Simulation summary

formula & space group & functional & remark & result & measured \\
\hline
Si: silicon with 2 B added and 4 Si removed, in charge state −1, structure c706d8 & - & PBEsol & - & relative energy (starting structure = 0) -0.39 eV & - \\
aluminum-doped 4H-SiC with a doping concentration of 10^17.55 cm⁻³, grown at 1500 °C and anion share 0.8 & - & HSE06 defect energies in mass action & an upper limit & log₁₀ of the concentration of compensating charges in cm⁻³ 12 & - \\
cubic spinel Ga$_2$O$_4$Zn & - & DFT-r2SCAN & - & D$_{calc}$ 6.18 g cm⁻³; formation energy with respect to competing phases -54 meV atom⁻¹; cohesive energy 4.66 eV/atom & density 6.08 g/cm³ (spinel, X-ray density) \\
Ir4In3GaB2 & Cm & DFT-r2SCAN & - & atomic volume 15.5 A^3/atom & - \\